Q: What does TPSS give for NbS2Se2W (space group #156) (remark: doubtful: it includes the strain energy of another functional's geometry)?
A: The heat of formation is -0.8 eV per atom.

Q: What does DFT-PBEsol give for Sc2GaAlSe6 (space group R3)?
A: The heat of formation is -1.1 eV per atom.

Task: estimate the DFT-PBEsol result for KInPI (space group R3m).
Answer: heat of formation -0.6 eV per atom

As measured, Ge3N4 (phase not stated) has a formation enthalpy of -15.1 kcal/mol (298 K).
Q: What does DFT (r2SCAN) give for beta-Ge3N4 (space group P63/m)?
A: The heat of formation is -0.2 eV per atom.

Q: What does revPBE give for NbP (space group #109)?
A: The heat of formation is -1.0 eV per atom.

Task: estimate the MACE-MPA-0 (machine-learned potential) result for collapsed tetragonal CaFe2As2 (space group I4/mmm).
Answer: heat of formation -0.5 eV per atom

Q: What does DFT-PBE give for Al2CoPtRu2 (space group #99)?
A: The heat of formation is -0.4 eV per atom.

Task: estimate the PET-MAD-S 1.6 (machine-learned potential) result for InAlAsP (space group P3m1).
Answer: heat of formation -0.5 eV per atom

Task: estimate the DFT (LDA) result for Bi3GeSbTe7 (space group #156) (remark: doubtful: it includes the strain energy of another functional's geometry).
Answer: heat of formation -0.1 eV per atom

When WO2 (P21/c) is measured, the formation enthalpy is -590.1 kJ/mol.
Task: estimate the DFT-PBEsol result for rutile WO2 (space group P42/mnm) (remark: doubtful: it includes the strain energy of another functional's geometry).
Answer: heat of formation -1.9 eV per atom

Q: What does SevenNet-0 (machine-learned potential) give for NbS4Sb (space group #65)?
A: The heat of formation is -0.5 eV per atom.

Task: estimate the PBEsol+D3 result for AsCuMg2P (space group #156) (remark: doubtful: it includes the strain energy of another functional's geometry).
Answer: heat of formation -0.4 eV per atom